We ran HSE06 on Sc on Zr's site next to a vacancy of O in monoclinic ZrO2 (space group P21/c) (charge 0, spin 1/2, on the O site with 3 Zr at a mean 2.09 Å, about C1 symmetry, nucleus: Zr with 6 O at 2.04 to 2.26 Å, with the most spin) (remark: hardly checked against measurements for such a metal; much of the isotropic part may be the PAW potential's error; the isotropic part is numerically unsure by about 3 MHz; the orbital term is left out, and may be large; the isotropic part lacks core polarization) and found that its ⁹¹Zr principal hyperfine coupling constant of smallest magnitude is -64.6 MHz, its intermediate-magnitude principal value of the ⁹¹Zr hyperfine tensor is -75.2 MHz and its A(⁹¹Zr) principal value (largest in magnitude) is -115 MHz.

When the reaction SiH3N(CH3)2* → SiH2N(CH3)2* + H* on Co/Si-terminated CoSi2(110) is calculated with rev-vdW-DF2 (remark: not checked against measurements; an adsorbed state has a lower form, perhaps behind a barrier), the reaction energy with each species adsorbed separately is -0.78 eV.

We ran TASK on r2SCAN geometries on Cd-doped AlSb (F-43m, 5.4×10²⁰ cm⁻³, 3.12% of Al sites substituted) (regular array of uncharged dopant atoms, r2SCAN+rVV10-optimized cell of the undoped host, spin-orbit effects omitted) (remark: the same calculation in HSE06 missed its lab check) and found that its calculated ΔE_g on doping (host-like band edges) is -0.072 eV.

When Al- and H-doped o-Hf0.5Zr0.5O2 (Pca2₁), Al on 3.12% of cation sites and H on 1.56% of anion sites (unstressed, disorder represented by a single Zr16Hf15AlO63H quasirandom cell) is calculated with HSE06 on r2SCAN+rVV10 geometries (remark: not checked against measurements), the calculated energy band gap (counting any defect levels) is 5.61 eV.

We ran DD-PBE0 on HSE06 geometries on a Lu dopant on a Hf site adjacent to a Lu dopant on a Hf site in monoclinic hafnium oxide (charge -1, spin 1/2, about C1 symmetry, nucleus: Lu with 7 O at 2.15 to 2.32 Å, part of the defect, 2.3 Å from the atom with the most spin) (remark: this charge is never the stable one) and found that its spin-up minus spin-down electron count in the atom's Voronoi cell is -0.003 electrons.

We ran r2SCAN with a full core hole on an O atom (of a hydroxyl; neighbours In at 2.16 Å (which has 6 O), In at 2.20 Å (6 O), In at 2.36 Å (6 O); H at 0.975 Å; 0.98 Å from the defect) at interstitial H (charge +1; as a hydroxyl; nearest metals In at 2.5 Å, Zn at 2.6 Å, In at 2.6 Å, Zn at 2.7 Å and Zn at 2.8 Å) in amorphous multicomponent oxide with In, Ga and Zn cations in a mole ratio of 2:1:3 (remark: such values missed their lab check; a learned potential made the glass) and found that its O K-edge NEXAFS onset shift referenced to the same atom without the defect is 2.13 eV and its centre-of-gravity shift of the O K-edge absorption spectrum with respect to the same atom in the defect-free cell is 1.26 eV.

We ran r2SCAN ΔSCF on r2SCAN+rVV10 geometries on a surface Ti atom (bonded to 5 O; 4.5 Å below the adsorbate-free surface's top heavy atom) beside reacted XeF2 (split into Xe (with no bond to the surface) and 2 × F (on Ti)) on bare, unpassivated (101) surface of the anatase polymorph of TiO2 (surface coverage 0.86 nm⁻²) (remark: its lab check passed, but had no case like this; its calibration, in a metal, may not carry over; other products may be lower; less sure for a transition metal in a compound) and found that its binding energy E_b of the titanium 2p3/2 level with respect to the vacuum level of the surface without adsorbates (calibrated to one measured line) is 463.23 eV.

We ran HSE06 on a Si atom (bonded to 1 H at 1.48 Å and 3 Si at 2.31 to 2.33 Å; bonded to the added H; 2.1 Å into the Si from the interface) at a Si vacancy with added 3 H (charge +1; 3.3 Å into the Si from the interface) in a stack of SiO2/Si(001) stack (structure 3) (remark: one small model of the interface) and found that its net charge on Si from ground-state IAO population analysis is -0.01 e.

When the SiHCl3 + SnCl4 → SiCl4 + SnHCl3 TS (ligand exchange, gas phase) (on the singlet potential energy surface) is calculated with ωB97X-D3(BJ), the breaking Si–H bond length is 1.58 Å, the Mayer bond order (MBO) of the Si–H bond being broken is 0.58, the breaking Sn–Cl bond length is 2.43 Å, the Mayer bond order (MBO) of the Sn–Cl bond being broken is 0.65, the interatomic distance R(Si-Cl) of the incipient bond is 2.35 Å and the Mayer bond index for the forming Si-Cl bond is 0.64.

We ran r2SCAN+rVV10 on rescaled r2SCAN geometries on the bound B–vacancy pair, with the vacancy on the Al site, in cubic ScAl (space group Pm-3m, No. 221) (B coordinated by 8 Sc and 6 Al, vacancy formation energy included, B referenced to α-rhombohedral boron and removed Al to elemental Al) (remark: not checked against measurements) and found that its energy of solution ΔE_sol (ZPE not included) is 1.72 eV.

We ran r2SCAN ΔSCF on r2SCAN+rVV10 geometries on a surface In atom (bonded to 5 O, and to N of the adsorbate; 1.6 Å below the adsorbate-free surface's top heavy atom) beside the adsorbed product of the step O-H* + ZrCp(NMe2)3 → O-Zr(C5H5)(NMe2)2* + HNMe2 on hydroxylated bixbyite In2O3(111) substrate with 3.4 × 10¹⁴ bridging OH groups/cm² (surface coverage 0.56 nm⁻²) (remark: its lab check passed, but had no case like this; its calibration, in a metal, may not carry over; the product may have lower forms) and found that its binding energy E_b of the indium 3d5/2 level with respect to the vacuum level of the surface without adsorbates (calibrated to one measured line) is 448.45 eV.

When the reaction Pd* + Cl* + HI(g) → PdI* + HCl(g) at a top Pd atom (originally bonded to 4 Cl) on α-phase PdCl2(110) (surface area of 1.55 nm² per cell) is calculated with rev-vdW-DF2//r2SCAN+rVV10 (remark: not checked against measurements), the ligand-uptake reaction energy is -0.59 eV.

We ran optB86b-vdW on r2SCAN geometries on Sb diffusion by exchange with a vacancy in cubic niobium carbide (NbC) (space group Fm-3m, No. 225) (on the C sublattice, in a pair with one C vacancy) (remark: the same calculation in r2SCAN missed its lab check) and found that its E_a for diffusion at constant c_v is 3.18 eV.

When a C atom (in C2H5Zn; bonded to 2 H, C and Zn) of the adsorbed product of the step ZnEt2 → ZnEt* + Et* on W(110) surface with a 1/2 ML (2×1) oxygen overlayer in threefold sites (surface coverage 0.88 nm⁻²) is calculated with RPBE ΔSCF on r2SCAN+rVV10 geometries (remark: its lab check passed, but had no case like this; the product may have lower forms), the C 1s binding energy (referenced to the Fermi level, calibrated to one measured line) is 283.28 eV.

When an O self-interstitial in ordered Hf0.5Zr0.5O2 (space group Pc, No. 7) (total spin moment of 1 μB in the +1 charge state and 0 μB in the 0 charge state) is calculated with HISS (remark: one charge is never the lowest (negative U); such values missed their lab check), the Franck–Condon shift d_FC in charge state +1, from the geometry of charge state 0 is 1.36 eV, the Huang–Rhys factor on the q = +1 potential energy surface, starting from the q = 0 structure is 34, the effective mode energy in charge state +1, one-dimensional +1/0 configuration coordinate is 36 meV, the Franck–Condon shift d_FC in charge state 0, from the geometry of charge state +1 is 1.49 eV, the Huang–Rhys factor on the q = 0 potential energy surface, starting from the q = +1 structure is 36 and the effective mode energy in charge state 0, one-dimensional +1/0 configuration coordinate is 37 meV.

We ran HSE06 on r2SCAN+rVV10 geometries on the 180° domain wall on the (11-20) plane in wurtzite Zn0.750Be0.250O (armchair-type inversion domain boundary, one disorder realization with 240 sites) (remark: not checked against measurements) and found that its domain wall energy density is 169 mJ/m² and its mean barrier for sideways motion of the flat domain wall by one step is 184 mJ/m².

We ran transition-state theory on r2SCAN+rVV10 on Ag/Re(0001) (single adatom) (remark: this method missed its lab check on barriers) and found that its single-path hopping rate in the most favorable direction at 25 °C is 1.5e+10 s⁻¹ and its single-path hopping rate in the most favorable direction at 100 °C is 3.8e+10 s⁻¹.

When Bi/Pd(100) (single adatom) is calculated with RPBE (remark: the same calculation in r2SCAN+rVV10 missed its lab check on metal adatoms; the slab's magnetism may be an artefact), the adatom adsorption energy, E_ads = E(slab+atom) − E(slab) − E(atom) is -4.058 eV.

When gaseous InCl(NH3) (name: amminechloroindium) is calculated with binary-encounter-Bethe (BEB) theory on G0W0 levels//ωB97X-D3(BJ) (remark: not checked against measurements), the energy of the electron-impact ionisation cross-section maximum is 68 eV.

When gaseous SiMeEt (name: ethyl(methyl)silicon) is calculated with binary-encounter-Bethe (BEB) theory on G0W0 levels//ωB97X-D3(BJ) (remark: not checked against measurements), the k_ion (Maxwellian electrons, k_BT = 2 eV) is 6.6e-16 m³/s, the k_ion (Maxwellian electrons, k_BT = 3 eV) is 4.2e-15 m³/s, the k_ion (Maxwellian electrons, k_BT = 5 eV) is 2.3e-14 m³/s and the k_ion (Maxwellian electrons, k_BT = 10 eV) is 1.1e-13 m³/s.

We ran HSE06 ΔSCF on r2SCAN geometries on a Zr dopant on a Cd site in cubic cadmium telluride (charge +2, atom: Cd with 4 Te at 2.81 to 2.98 Å, 4.7 Å from the defect) (remark: such values missed their lab check, which had only other elements) and found that its Cd 3d core-level binding energy shift from the defect-free crystal is 0.59 eV.

We ran B3LYP-D4/C-PCM with 12 explicit outer waters on [TiCl(OH)3(H2O)2]⁻(aq) (octahedral, one unpaired electron) and found that its d_avg(Ti–Cl) is 2.698 Å, its average Ti–O(hydroxide) bond length is 1.966 Å, its mean bond length ⟨Ti–O_w⟩ is 2.291 Å, its n_HB donated to outer-shell waters is 5 and its number of hydrogen bonds donated to the solute by outer-shell water molecules is 8.

When aqueous-phase Si–H bond breaking induced by OH⁻ in the Si(GeH3)2F–H cluster representing SiGe (with 3 extra explicit water molecules and 1 M etchant, via an associative route) is calculated with r2SCAN-D4/SMD//B3LYP-D4 (remark: this method missed its lab check; the change with temperature is unreliable), the log10 of the per-bond transition state theory rate in s⁻¹ at 80 °C in 1 M etchant is 6.6.

We ran r²SCAN on Cd migration by the vacancy mechanism in Ta2C (space group P-3m1) (on Ta's site, paired with a vacancy of Ta) (remark: this method missed its lab check) and found that its E_a for diffusion at constant c_v is 2.91 eV.

We ran r2SCAN+rVV10 on the etch step (*O)3Si(OH) + H2O(g) + H2O(g) → (*O)2Si(OH)2 + *OH + H2O(g) (H2O breaking the Si-O back bond, with a second H2O as the proton's relay) on α-SiO2 (quartz) (10-10) with 7.6 vicinal Si–OH per nm² (simulation cell of 1.31 nm²) (remark: not checked against measurements) and found that its E_coads (both molecules before reaction, negative when bound) is -1.33 eV, its reaction energy ΔE_r (free reactants → free products) is 1.67 eV, its reaction energy ΔE at the most favourable site found (isolated reactants to isolated products) is -0.13 eV and its ΔE (separated reactants → adsorbed products) is 0.86 eV.

We ran rev-vdW-DF2 on SiBrN(CH3)2(ads) → N(CH3)2(ads) + SiBr(ads) on Mo/Si-terminated t-MoSi2(110) (remark: not checked against measurements) and found that its reaction energy with each species adsorbed separately is 0.28 eV.

When WOF5(OH)³⁻ (aq) (pentagonal bipyramidal, doublet) is calculated with ωB97M-V/SMD//B3LYP-D4 with 12 explicit outer waters, the net intrinsic atomic orbital charge of the outer-sphere water molecules is -0.79 e.

We ran HSE06 on fluorine incorporated in place of oxygen in an amorphous oxide of In, Ga and Zn in the atomic ratio 2:2:1 (avg. over sites) (remark: a learned potential made the glass; not checked against measurements; a lower hop is often missed; one hop doesn't show how mobile it is) and found that its lowest energy barrier for one F jump between sites at charge state +1 is 1.66 eV.

When the dissociation of adsorbed SiH3N(CH3)2 into adsorbed SiH2N(CH3)2 and H on Cl-covered, Si-terminated tetragonal WSi2(112) (8.0 Cl nm⁻²) (in-plane cell area 1.24 nm²) is calculated with harmonic transition-state theory on RPBE//rev-vdW-DF2 (remark: the layer has a lower arrangement that the search missed; the surface itself rearranges; may include a further rebuilding of the surface; may be too fast, as any rise to the separated fragments isn't counted), the log10 of the probability of reaction per impinging gas molecule at 300 °C, provided the layer does not block it is -27.6.

We ran DD-r2SCAN on a B-on-N antisite in cubic boron nitride (BN) (space group F-43m, No. 216) (total spin moment of 2 μB in the 0 charge state and 1 μB in the -1 charge state) (remark: the spin is unsure) and found that its acceptor ionization energy (1-/0) is 2.94 eV and its acceptor level (1-/0) below E_c is 3.74 eV.

We ran PBEsol on hexagonal molybdenum phosphide (MoP) (space group P-6m2, No. 187) (structure type WC, shear plane (10-10), shear direction [-12-10], other σ_ij = 0) (remark: not checked against measurements) and found that its γ_eng at τ_peak is 19.6 %.

We ran HSE06 on r2SCAN geometries on a hydroxyl's H at interstitial H (charge +1) in a-In-Zn-O (cation ratio In:Zn = 1:1) (remark: such values missed their lab check, which had only other elements; a learned potential made the glass; some sites aren't minima in HSE06; some sites include a lasting rearrangement of the glass) and found that its absolute ²H quadrupole coupling constant C_Q, averaged over the 6 sites where the attached O is coordinated by 1 In and 2 Zn is 0.235 MHz and its ⟨abs(C_Q)⟩ of ²H over 4 sites whose O is bonded to 3 Zn is 0.202 MHz.